| Compound | Symmetry | System | Method | Remark | Result |
|---|---|---|---|---|---|
| In5AlAs6 | P3m1 | -2.25% uniaxial strain along [1-100] | N12 | without LO-TO splitting | top optical phonon 365 cm-1 |
| Pb3Si5 | #8 | - | r²SCAN | - | mean distance from Pb to its 4 nearest neighbours 2.712 Å |
| arsenopyrite-type FeAsTe | - | -2% axial strain in the [010] direction | N12 | - | energy relative to the unstrained cell 6.915 meV/atom; uniaxial stress, positive in tension -6.427 GPa |
| Ti3AgN | #194 | - | SCAN+rVV10 | - | theoretical band gap 0.0 eV |
| Cs3Au2I | #71 | - | GGA-PBEsol | without LO-TO splitting | top optical phonon 85 cm-1 |
| Sc2Si3 | #44 | - | HSE | - | energy of formation -0.6 eV/atom |
| Sc2TiInO | #123 | - | LDA+U+SOC | - | density of states within about 0.2 eV of the Fermi level 0.634 states/eV per atom; largest spin moment on one atom 0.751 μB; largest orbital moment on one atom, in size 0.032 μB |
| Hf3TiCN3 | Amm2 | - | HSE | - | theoretical band gap 0.0 eV |